Simulation summary

According to MACE-MPA-0 (machine-learned potential), tetragonal HfO6SnSr2 in I4/m (under biaxial strain of -2% in the (001) plane) has an energy relative to the unstrained structure of 9.902 meV atom⁻¹ and a mean in-plane stress σ_∥ (positive = tensile) of -5.933 GPa.

According to rev-vdW-DF2, Ge4SSe3 in Pm (+0.5% biaxial strain in the (001) plane) has an energy relative to the unstrained structure of 0.270 meV atom⁻¹ and a mean in-plane stress σ_∥ (positive = tensile) of 0.478 GPa.

At the rev-vdW-DF2 level, trigonal Bi2GeSb2Te7 in P-3m1 (under biaxial strain of +0.5% in the (0001) plane) shows an energy relative to the unstrained structure of 0.299 meV atom⁻¹ and a mean in-plane stress σ_∥ (positive = tensile) of 0.343 GPa.

According to PBEsol, a 2D form of BiSbTe3 (both in-plane lattice constants changed by -1.5%) has an energy relative to the unstrained structure of 3.781 meV atom⁻¹ and an average in-plane stress σ_2D (+ tensile, − compressive) of -1.197 N/m.

At the PET-OMat-S (machine-learned potential) level, a 2D form of Se4SnTi (both in-plane lattice constants changed by +0.75%) shows an energy relative to the unstrained structure of 0.949 meV atom⁻¹ and an average in-plane stress σ_2D (+ tensile, − compressive) of 0.491 N/m.

According to GFN1-xTB (tight binding), tetragonal Co2NiSi6 in I4/mmm (+1% [110] uniaxial strain) has an energy relative to the unstrained structure of 0.111 meV atom⁻¹ and a uniaxial stress (tension positive) of 0.356 GPa.

According to PET-OMat-S (machine-learned potential), cubic Eu3FeO in Pm-3m (under biaxial strain of -3% in the (110) plane) has an energy relative to the unstrained structure of 12.14 meV atom⁻¹ and a mean in-plane stress σ_∥ (positive = tensile) of -2.523 GPa.

According to Stillinger-Weber (force field), CdHg2S3 in Cm (-3% biaxial strain in the (100) plane) has an energy relative to the unstrained structure of 18.06 meV atom⁻¹ and a mean in-plane stress σ_∥ (positive = tensile) of -3.971 GPa.